Simulation summary

A two-dimensional crystal of orthorhombic ordered W0.5Mo0.5O3 (Amm2, No. 38) (1 layer thick) was studied in vdW-DF2 (remark: doubtful: it includes the strain energy of another functional's geometry), where its formation energy equals -2.2 eV/atom.

rhombohedral GaAlO3 (R3, No. 146) was studied in SevenNet-0 (machine-learned potential), where its elastic constant C44 equals 72.66 GPa.